DFT results

the 180° domain wall on (100) in polar orthorhombic (Pca21) HfO2, with the tetragonal pattern kept and the polar layers shifted by half a cell, at -3% biaxial strain across the polar axis by r2SCAN+rVV10 -> mean Hf bond length in the bulk-like region of a domain 2.117 Å, l_av(Hf), domain wall 2.153 Å, average bond distance around Hf in the transition state of domain-wall migration 2.121 Å
the 180° domain wall on (100) in polar orthorhombic (Pca21) Hf0.5Zr0.5O2, with the tetragonal pattern kept and the polar layers in register, cations ordered in planes that alternate along c, at -2% biaxial strain across the polar axis by r2SCAN+rVV10 -> mean Hf bond length in the bulk-like region of a domain 2.126 Å, mean Zr bond length in the bulk-like region of a domain 2.142 Å, l_av(Hf), domain wall 2.124 Å, l_av(Zr), domain wall 2.132 Å, average bond distance around Hf in the transition state of domain-wall migration 2.149 Å, average bond distance around Zr in the transition state of domain-wall migration 2.121 Å